Computed values

Hf1 Nb2 Sn1 [No. 11], (100)-oriented surface, thickness t = 8.5 Å by DFT (PBEsol) → electron work function 4.03 eV